DFT results

1. amorphous In-Ga-Zn oxide (In:Ga:Zn = 10:1:1), Ga atom (bonded to 4 O; 2.87 Å from the defect) at an O vacancy with one H 2.3 Å away (charge -1; as H on metal; the missing O was bonded to 3 In; the metals nearest to the vacant site are In at 1.5 Å, In at 1.9 Å, In at 2.3 Å, In at 3.1 Å and In at 3.5 Å): LAK on r2SCAN geometries (remark: such values missed their lab check; a learned potential made the glass; it may ionize in a larger cell; metals trap two of the electrons, and in HSE06 such forms are almost never as stable as charge +1) gallium-71 quadrupolar coupling C_Q -10.0 MHz
2. amorphous indium gallium oxide with an atomic In:Ga ratio of 1:5, Ga atom (bonded to 4 O; 3.48 Å from the defect) at an O vacancy holding one H (charge -1; as H on metal; the missing O was bonded to 1 In and 2 Ga; nearest metals In at 1.9 Å, Ga at 2.0 Å, Ga at 2.8 Å, Ga at 3.5 Å and Ga at 3.6 Å): HSE06 on r2SCAN geometries (remark: such values missed their lab check; a learned potential made the glass; it may ionize in a larger cell; metals trap two of the electrons, and in HSE06 such forms are almost never as stable as charge +1) gallium-71 quadrupolar coupling C_Q -17.5 MHz
3. amorphous Ga2O3, Ga atom (bonded to 5 O at 1.86 to 1.97 Å), defect-free, quenched sample 8: r²SCAN (remark: such values missed their lab check; a learned potential made the glass) gallium-71 quadrupolar coupling C_Q -18.1 MHz, η (EFG) 0.82
4. amorphous gallium zinc oxide with an atomic Ga:Zn ratio of 1:1, Ga atom (bonded to 4 O; 3.03 Å from the defect) at interstitial H (charge -1; as a hydroxyl; nearest metals Zn at 2.2 Å, Ga at 2.5 Å, Zn at 2.5 Å, Zn at 2.7 Å and Ga at 3.0 Å): LAK on r2SCAN geometries (remark: such values missed their lab check; a learned potential made the glass; metals trap two of the electrons; the sign means little, as η is near 1) gallium-71 quadrupolar coupling C_Q 14.4 MHz
5. amorphous indium gallium oxide with an atomic In:Ga ratio of 2:1, Ga atom (bonded to 4 O; 2.86 Å from the defect) at interstitial H (charge +1; as a hydroxyl; nearest metals Ga at 2.4 Å, In at 2.6 Å, Ga at 2.9 Å, In at 2.9 Å and In at 3.1 Å): LAK on r2SCAN geometries (remark: such values missed their lab check; a learned potential made the glass) gallium-71 quadrupolar coupling C_Q 13.5 MHz
6. amorphous gallium zinc oxide with an atomic Ga:Zn ratio of 2:1, Ga atom (bonded to 4 O; 3.10 Å from the defect) at an O vacancy holding two H (charge +2; as one H on metal and a hydroxyl; the missing O was bonded to 2 Ga and 1 Zn; nearest metals Ga at 1.7 Å, Zn at 2.0 Å, Ga at 2.5 Å, Zn at 2.9 Å and Ga at 3.1 Å): HSE06 on r2SCAN geometries (remark: such values missed their lab check; a learned potential made the glass; includes a lasting rearrangement of the glass) gallium-71 quadrupolar coupling C_Q 11.4 MHz
7. amorphous In-Ga-Zn-O (In:Ga:Zn = 2:3:1), Ga atom (bonded to 5 O; 3.60 Å from the defect) at an O vacancy (charge +2; the missing O was bonded to 2 In and 2 Ga; nearest metals Ga at 2.2 Å, In at 2.4 Å, In at 2.5 Å, Ga at 3.0 Å and Ga at 3.3 Å): LAK on r2SCAN geometries (remark: such values missed their lab check; a learned potential made the glass) gallium-71 quadrupolar coupling C_Q 28.9 MHz
8. amorphous indium gallium oxide with an atomic In:Ga ratio of 3:1, Ga atom (with a share of the trapped electrons; neighbours O at 1.88, 1.90 and 1.95 Å; nearest metal In at 2.61 Å; 2.33 Å from the defect) at interstitial H (charge -1; as a hydroxyl; nearest metals Ga at 2.3 Å, In at 2.4 Å, Ga at 2.6 Å, In at 2.6 Å and In at 3.4 Å): r²SCAN (remark: such values missed their lab check; a learned potential made the glass; it may ionize in a larger cell; metals trap two of the electrons, and in HSE06 such forms are almost never as stable as charge +1; the sign means little, as η is near 1) gallium-71 quadrupolar coupling C_Q 16.4 MHz, η (EFG) 0.87
9. amorphous In-Ga-Zn-O (In:Ga:Zn = 1:4:1), Ga atom (bonded to 4 O; 3.75 Å from the defect) at an O vacancy holding two H (charge +2; as one H on metal and a hydroxyl; the missing O was bonded to 1 In, 1 Ga and 1 Zn; nearest metals Ga at 2.0 Å, In at 2.2 Å, Zn at 2.2 Å, Ga at 3.2 Å and Ga at 3.8 Å): HSE06 on r2SCAN geometries (remark: such values missed their lab check; a learned potential made the glass) gallium-71 quadrupolar coupling C_Q -12.0 MHz
10. amorphous In-Ga-Zn-O (In:Ga:Zn = 2:1:1), Ga atom (bonded to 4 O at 1.81 to 1.95 Å) (the lower in coupling of 2 such), quenched sample no. 8, free of defects: r²SCAN (remark: such values missed their lab check; a learned potential made the glass) gallium-71 quadrupolar coupling C_Q 15.4 MHz, η (EFG) 0.52
11. amorphous gallium zinc oxide with an atomic Ga:Zn ratio of 1:2, Ga atom (bonded to 4 O at 1.84 to 1.86 Å), quenched sample no. 4, free of defects: HSE06 on r2SCAN geometries (remark: such values missed their lab check; a learned potential made the glass) gallium-71 quadrupolar coupling C_Q 10.6 MHz
12. amorphous In-Ga-Zn-O (In:Ga:Zn = 1:1:2), Ga atom (bonded to 4 O; 3.04 Å from the defect) at an O vacancy holding one H (charge -1; as H on metal; the missing O was bonded to 1 Ga and 2 Zn; nearest metals Zn at 1.6 Å, Ga at 1.7 Å, Zn at 2.1 Å, Zn at 3.2 Å and Ga at 3.3 Å): LAK on r2SCAN geometries (remark: such values missed their lab check; a learned potential made the glass; it may ionize in a larger cell; metals trap two of the electrons, and in HSE06 such forms are almost never as stable as charge +1) gallium-71 quadrupolar coupling C_Q -16.0 MHz
13. amorphous gallium zinc oxide with an atomic Ga:Zn ratio of 5:1, Ga atom (bonded to 5 O; 3.48 Å from the defect) at an O vacancy holding one H (charge +1; as H on metal; the missing O was bonded to 2 Ga and 1 Zn; nearest metals Ga at 2.0 Å, Ga at 2.0 Å, Zn at 2.6 Å, Ga at 3.1 Å and Ga at 3.3 Å): LAK on r2SCAN geometries (remark: such values missed their lab check; a learned potential made the glass; the sign means little, as η is near 1) gallium-71 quadrupolar coupling C_Q 17.2 MHz
14. amorphous In-Ga-Zn-O (In:Ga:Zn = 3:2:1), Ga atom (bonded to 4 O; 3.69 Å from the defect) at an O vacancy holding one H (charge -1; as H on metal; the missing O was bonded to 2 In and 2 Ga; nearest metals Ga at 1.6 Å, Ga at 1.7 Å, In at 2.5 Å, In at 2.9 Å and In at 3.5 Å): HSE06 on r2SCAN geometries (remark: such values missed their lab check; a learned potential made the glass; metals trap two of the electrons, and in HSE06 such forms are almost never as stable as charge +1; includes a lasting rearrangement of the glass) gallium-71 quadrupolar coupling C_Q 19.8 MHz
15. amorphous In-Ga-Zn-O (In:Ga:Zn = 5:1:6), Ga atom (bonded to 4 O at 1.79 to 1.92 Å), quenched sample no. 6, free of defects: HSE06 on r2SCAN geometries (remark: such values missed their lab check; a learned potential made the glass) gallium-71 quadrupolar coupling C_Q 20.3 MHz
16. amorphous Ga-Zn oxide (Ga:Zn = 1:5), Ga atom (bonded to 4 O; 3.63 Å from the defect) at an O vacancy (charge +2; the missing O was bonded to 2 Ga and 1 Zn; nearest metals Ga at 2.1 Å, Zn at 2.6 Å, Zn at 3.0 Å, Ga at 3.3 Å and Zn at 3.4 Å): LAK on r2SCAN geometries (remark: such values missed their lab check; a learned potential made the glass) gallium-71 quadrupolar coupling C_Q -14.6 MHz
17. amorphous indium gallium oxide with an atomic In:Ga ratio of 1:2, Ga atom (bonded to 5 O at 1.87 to 2.09 Å), quenched sample no. 5, free of defects: r²SCAN (remark: such values missed their lab check; a learned potential made the glass) gallium-71 quadrupolar coupling C_Q 14.8 MHz, η (EFG) 0.77
18. amorphous indium gallium oxide with an atomic In:Ga ratio of 1:1, Ga atom (bonded to 4 O; 3.00 Å from the defect) at an O vacancy (charge 0; the missing O was bonded to 1 In and 2 Ga; nearest metals In at 1.5 Å, Ga at 1.8 Å, Ga at 2.5 Å, Ga at 3.0 Å and Ga at 3.6 Å): LAK on r2SCAN geometries (remark: such values missed their lab check; a learned potential made the glass) gallium-71 quadrupolar coupling C_Q -5.9 MHz
19. amorphous In-Ga-Zn oxide (In:Ga:Zn = 1:3:2), Ga atom (bonded to 5 O; 3.15 Å from the defect) at interstitial H (charge -1; as a hydroxyl; nearest metals Zn at 2.7 Å, Ga at 2.7 Å, Ga at 2.9 Å, In at 2.9 Å and Ga at 3.2 Å): r²SCAN (remark: such values missed their lab check; a learned potential made the glass; metals trap two of the electrons, and in HSE06 such forms are almost never as stable as charge +1) gallium-71 quadrupolar coupling C_Q 12.7 MHz, η (EFG) 0.45
20. InGaZnO4 in a low-density amorphous state at 5.53 g/cm³, Ga atom (bonded to 4 O; 3.51 Å from the defect) at two interstitial H from a split H2 (charge 0; as one H on metal and a hydroxyl; the metals nearest to either H are Zn at 1.6 Å, Ga at 2.4 Å, Zn at 2.5 Å, Ga at 2.6 Å and Zn at 2.7 Å): r²SCAN (remark: such values missed their lab check; a learned potential made the glass) gallium-71 quadrupolar coupling C_Q 18.5 MHz, η (EFG) 0.23
21. amorphous In-Ga-Zn-O (In:Ga:Zn = 2:1:3), Ga atom (bonded to 4 O; 3.75 Å from the defect) at an O vacancy holding one H (charge +1; as H on metal; the missing O was bonded to 2 In and 1 Ga; nearest metals In at 2.1 Å, In at 2.3 Å, Ga at 2.7 Å, Zn at 3.0 Å and Ga at 3.2 Å): HSE06 on r2SCAN geometries (remark: such values missed their lab check; a learned potential made the glass; includes a lasting rearrangement of the glass) gallium-71 quadrupolar coupling C_Q 14.2 MHz